DFT results

When CdHgS₂ (space group P4̄m2) is calculated with PBE, the ΔE_mix vs. F4̄3m HgS and F4̄3m CdS is 3.173 meV per atom, the polycrystalline shear modulus in the Voigt-Reuss-Hill approximation is 16.34 GPa, the Young's modulus (Voigt–Reuss–Hill average) is 45.08 GPa, the vt (polycrystal) is 1.646 km s⁻¹ and the Debye characteristic temperature from elastic data is 186.8 K.